DFT results

DD-r2SCAN predicts that a pair made of an interstitial hydrogen atom and an aluminum monovacancy in AlN (aluminum nitride) (in its lowest form at each charge) (remark: the spin is unsure; not checked against measurements) has a lowest principal value of the elastic dipole (positive if it expands the crystal) (charge 0) of 4.8 eV, a middle principal value of the elastic dipole (positive if it expands the crystal) (charge 0) of 5.2 eV and a highest principal value of the elastic dipole (positive if it expands the crystal) (charge 0) of 6.2 eV.
DD-r2SCAN predicts that interstitial C in C (space group Fd-3m) (in its lowest form at each charge) (remark: the spin is unsure) has a lowest principal value of the elastic dipole (positive if it expands the crystal) (charge 0) of 16.4 eV, a middle principal value of the elastic dipole (positive if it expands the crystal) (charge 0) of 16.4 eV and a highest principal value of the elastic dipole (positive if it expands the crystal) (charge 0) of 60.9 eV.
HSE06 predicts that S on C's site in 4H-SiC (space group P63mc) (in its lowest form at each charge) (remark: not checked against measurements) has a lowest principal value of the elastic dipole (positive if it expands the crystal) (charge +1, Fermi level at the valence band top) of 10.9 eV, a middle principal value of the elastic dipole (positive if it expands the crystal) (charge +1, Fermi level at the valence band top) of 15.7 eV and a highest principal value of the elastic dipole (positive if it expands the crystal) (charge +1, Fermi level at the valence band top) of 17.4 eV.
HSE06 predicts that Al on Ge's site in rutile GeO2 (space group P42/mnm) (in its lowest form at each charge) (remark: not checked against measurements) has a lowest principal value of the elastic dipole (positive if it expands the crystal) (charge -1, Fermi level at the valence band top) of -2.1 eV, a middle principal value of the elastic dipole (positive if it expands the crystal) (charge -1, Fermi level at the valence band top) of -0.7 eV and a highest principal value of the elastic dipole (positive if it expands the crystal) (charge -1, Fermi level at the valence band top) of 2.1 eV.
DD-r2SCAN predicts that a pair made of an aluminum monovacancy and fluorine replacing oxygen in α-alumina (in its lowest form at each charge) (remark: not checked against measurements) has a lowest principal value of the elastic dipole (positive if it expands the crystal) (charge -2, Fermi level at the valence band top) of 1.3 eV, a middle principal value of the elastic dipole (positive if it expands the crystal) (charge -2, Fermi level at the valence band top) of 10.2 eV and a highest principal value of the elastic dipole (positive if it expands the crystal) (charge -2, Fermi level at the valence band top) of 11.7 eV.
HSE06 gives oxygen on a lattice site in Si (silicon) (in its lowest form at each charge) a lowest principal value of the elastic dipole (positive if it expands the crystal) (charge -1, Fermi level at the valence band top) of -16.8 eV, a middle principal value of the elastic dipole (positive if it expands the crystal) (charge -1, Fermi level at the valence band top) of -5.8 eV and a highest principal value of the elastic dipole (positive if it expands the crystal) (charge -1, Fermi level at the valence band top) of 1.2 eV.
HSE06 predicts that interstitial K in bixbyite In2O3 (space group Ia-3) (in the lowest form on its migration path) (remark: a rival form or path lies close; not checked against measurements) has a lowest principal value of the elastic dipole (positive if it expands the crystal) (charge +1, Fermi level at the valence band top) of 11.6 eV, a middle principal value of the elastic dipole (positive if it expands the crystal) (charge +1, Fermi level at the valence band top) of 26.6 eV and a highest principal value of the elastic dipole (positive if it expands the crystal) (charge +1, Fermi level at the valence band top) of 26.6 eV.
r²SCAN gives a pair made of interstitial oxygen and interstitial oxygen in alpha-quartz silica (in its lowest form at each charge) (remark: not checked against measurements) a lowest principal value of the elastic dipole (positive if it expands the crystal) (charge -2, Fermi level at the valence band top) of 1.8 eV, a middle principal value of the elastic dipole (positive if it expands the crystal) (charge -2, Fermi level at the valence band top) of 9.5 eV and a highest principal value of the elastic dipole (positive if it expands the crystal) (charge -2, Fermi level at the valence band top) of 13.8 eV.
r²SCAN predicts that B on Si's site in fluorite-type CoSi2 (space group Fm-3m) (remark: not checked against measurements) has a lowest principal value of the elastic dipole (positive if it expands the crystal) of -10.3 eV, a middle principal value of the elastic dipole (positive if it expands the crystal) of -4.9 eV and a highest principal value of the elastic dipole (positive if it expands the crystal) of -4.9 eV.
DD-r2SCAN predicts that an oxygen monovacancy in wurtzite beryllium oxide (space group P6_3mc) (in its lowest form at each charge) (remark: not checked against measurements) has a lowest principal value of the elastic dipole (positive if it expands the crystal) (charge 0) of -2.9 eV, a middle principal value of the elastic dipole (positive if it expands the crystal) (charge 0) of -2.4 eV and a highest principal value of the elastic dipole (positive if it expands the crystal) (charge 0) of -2.4 eV.
PBEsol gives interstitial He in rock-salt TiC (space group Fm-3m) (in the lowest form on its migration path) (remark: not checked against measurements) a lowest principal value of the elastic dipole (positive if it expands the crystal) of 8.2 eV, a middle principal value of the elastic dipole (positive if it expands the crystal) of 10.6 eV and a highest principal value of the elastic dipole (positive if it expands the crystal) of 10.6 eV.
r²SCAN gives a pair made of a hafnium monovacancy and titanium replacing hafnium in baddeleyite-type hafnium oxide (in the lowest form on its migration path) (remark: a rival form or path lies close; not checked against measurements) a lowest principal value of the elastic dipole (positive if it expands the crystal) (charge -4, Fermi level at the valence band top) of -1.0 eV, a middle principal value of the elastic dipole (positive if it expands the crystal) (charge -4, Fermi level at the valence band top) of 3.9 eV and a highest principal value of the elastic dipole (positive if it expands the crystal) (charge -4, Fermi level at the valence band top) of 19.2 eV.
r²SCAN gives a pair made of nitrogen replacing oxygen and fluorine replacing oxygen in monoclinic InGaZnO4 (IGZO) (space group P2/m) (with its cations ordered, in its lowest form at each charge) (remark: not checked against measurements) a lowest principal value of the elastic dipole (positive if it expands the crystal) (charge 0) of 1.9 eV, a middle principal value of the elastic dipole (positive if it expands the crystal) (charge 0) of 3.0 eV and a highest principal value of the elastic dipole (positive if it expands the crystal) (charge 0) of 5.1 eV.
HSE06 gives a pair made of a gallium monovacancy and tin replacing gallium in β-gallium oxide (space group C2/m) (in its lowest form at each charge) (remark: the supercell may bias an open shell's anisotropy; not checked against measurements) a lowest principal value of the elastic dipole (positive if it expands the crystal) (charge 0) of -4.3 eV, a middle principal value of the elastic dipole (positive if it expands the crystal) (charge 0) of 2.0 eV and a highest principal value of the elastic dipole (positive if it expands the crystal) (charge 0) of 11.0 eV.
DD-r2SCAN gives an interstitial iron atom in GaN (gallium nitride) (in the lowest form on its migration path) (remark: the supercell may bias an open shell's anisotropy; not checked against measurements) a lowest principal value of the elastic dipole (positive if it expands the crystal) (charge +2, Fermi level at the valence band top) of 12.9 eV, a middle principal value of the elastic dipole (positive if it expands the crystal) (charge +2, Fermi level at the valence band top) of 19.6 eV and a highest principal value of the elastic dipole (positive if it expands the crystal) (charge +2, Fermi level at the valence band top) of 19.6 eV.
HSE06 gives an interstitial lithium atom in anatase (titanium dioxide) (in the lowest form on its migration path) (remark: not checked against measurements) a lowest principal value of the elastic dipole (positive if it expands the crystal) (charge +1, Fermi level at the valence band top) of 2.7 eV, a middle principal value of the elastic dipole (positive if it expands the crystal) (charge +1, Fermi level at the valence band top) of 5.3 eV and a highest principal value of the elastic dipole (positive if it expands the crystal) (charge +1, Fermi level at the valence band top) of 5.3 eV.
DD-r2SCAN gives a vacancy of Hf next to a vacancy of O in HfZrO4 (space group Pc) (an ordered alloy, in its lowest form at each charge) (remark: not checked against measurements) a lowest principal value of the elastic dipole (positive if it expands the crystal) (charge -2, Fermi level at the valence band top) of 1.6 eV, a middle principal value of the elastic dipole (positive if it expands the crystal) (charge -2, Fermi level at the valence band top) of 8.1 eV and a highest principal value of the elastic dipole (positive if it expands the crystal) (charge -2, Fermi level at the valence band top) of 15.6 eV.
r²SCAN predicts that niobium replacing silicon in beta-silicon nitride (in its lowest form at each charge) (remark: not checked against measurements) has a lowest principal value of the elastic dipole (positive if it expands the crystal) (charge +1, Fermi level at the valence band top) of 10.3 eV, a middle principal value of the elastic dipole (positive if it expands the crystal) (charge +1, Fermi level at the valence band top) of 15.8 eV and a highest principal value of the elastic dipole (positive if it expands the crystal) (charge +1, Fermi level at the valence band top) of 18.3 eV.
r²SCAN predicts that an interstitial phosphorus atom in hexagonal lanthanum oxide (space group P-3m1) (in the lowest form on its migration path) (remark: not checked against measurements) has a lowest principal value of the elastic dipole (positive if it expands the crystal) (charge -1, Fermi level at the valence band top) of 18.2 eV, a middle principal value of the elastic dipole (positive if it expands the crystal) (charge -1, Fermi level at the valence band top) of 26.0 eV and a highest principal value of the elastic dipole (positive if it expands the crystal) (charge -1, Fermi level at the valence band top) of 26.0 eV.
HSE06 predicts that silicon on the hafnium site in zircon-type hafnium silicate (in its lowest form at each charge) (remark: the supercell may bias an open shell's anisotropy; not checked against measurements) has a lowest principal value of the elastic dipole (positive if it expands the crystal) (charge -1, Fermi level at the valence band top) of -0.2 eV, a middle principal value of the elastic dipole (positive if it expands the crystal) (charge -1, Fermi level at the valence band top) of 4.5 eV and a highest principal value of the elastic dipole (positive if it expands the crystal) (charge -1, Fermi level at the valence band top) of 8.8 eV.
HSE06 gives Cl on O's site next to a vacancy of O in monoclinic ZrO2 (space group P21/c) (in its lowest form at each charge) (remark: the supercell may bias an open shell's anisotropy; not checked against measurements) a lowest principal value of the elastic dipole (positive if it expands the crystal) (charge +2, Fermi level at the valence band top) of 1.1 eV, a middle principal value of the elastic dipole (positive if it expands the crystal) (charge +2, Fermi level at the valence band top) of 6.1 eV and a highest principal value of the elastic dipole (positive if it expands the crystal) (charge +2, Fermi level at the valence band top) of 15.4 eV.
DD-r2SCAN gives a vacancy of Sc next to interstitial H in cubic Sc2O3 (space group Ia-3) (in its lowest form at each charge) (remark: not checked against measurements) a lowest principal value of the elastic dipole (positive if it expands the crystal) (charge 0) of -3.0 eV, a middle principal value of the elastic dipole (positive if it expands the crystal) (charge 0) of 7.7 eV and a highest principal value of the elastic dipole (positive if it expands the crystal) (charge 0) of 10.8 eV.
DD-r2SCAN predicts that silver replacing silicon in zinc-blende SiGe (an ordered alloy, in its lowest form at each charge) (remark: the spin is unsure; not checked against measurements) has a lowest principal value of the elastic dipole (positive if it expands the crystal) (charge -1, Fermi level at the valence band top) of 0.6 eV, a middle principal value of the elastic dipole (positive if it expands the crystal) (charge -1, Fermi level at the valence band top) of 1.6 eV and a highest principal value of the elastic dipole (positive if it expands the crystal) (charge -1, Fermi level at the valence band top) of 9.2 eV.
HSE06 predicts that an interstitial hydrogen atom in AlAs (aluminum arsenide) (in the lowest form on its migration path) (remark: not checked against measurements) has a lowest principal value of the elastic dipole (positive if it expands the crystal) (charge -1, Fermi level at the valence band top) of -2.1 eV, a middle principal value of the elastic dipole (positive if it expands the crystal) (charge -1, Fermi level at the valence band top) of 0.7 eV and a highest principal value of the elastic dipole (positive if it expands the crystal) (charge -1, Fermi level at the valence band top) of 1.7 eV.